First-principles data

We ran r2SCAN+rVV10 on Cs3Sb2I6Cl3 in P-3m1 and found that its magnitude of the I quadrupole coupling constant is 861 MHz, its position of the highest-frequency peak in the iodine NQR spectrum is 258 MHz, its EFG Vzz (Cl) is 12.0 ×10²¹ V/m², its (Vxx − Vyy)/Vzz at the Cl site is 0.03, its magnitude of the Cl quadrupole coupling constant is 23.7 MHz and its position of the highest-frequency peak in the chlorine NQR spectrum is 11.9 MHz.
We ran r2SCAN meta-GGA on intermetallic CaPd2Ga3 in P6/mmm and found that its Ca 3d PDOS at EF (states/eV/Ca atom) is 0.47, its Pd 4d PDOS at EF (states/eV/Pd atom) is 0.28, its Ga 4s PDOS at EF (states/eV/Ga atom) is 0.054 and its Ga 4p PDOS at EF (states/eV/Ga atom) is 0.49.
When intermetallic Y2AuGa7 in P4mm is calculated with r2SCAN meta-GGA, the ΔEf is -0.50 eV per atom.
We ran r2SCAN meta-GGA on intermetallic EuYbCd2Sn2 in P3m1 and found that its average volume per atom is 26.7 A^3/atom.